Computed values

compound  space group  theory  remark  energy of formation [eV per atom]
ilmenite zinc metastannate  -  LDA  doubtful: it includes the strain energy of another functional's geometry  -1.8
calcium titanium tin oxide (Ca<sub>2</sub>TiSnO<sub>6</sub>)  P4/mmm, tetragonal  vdW-DF-C09  -  -2.9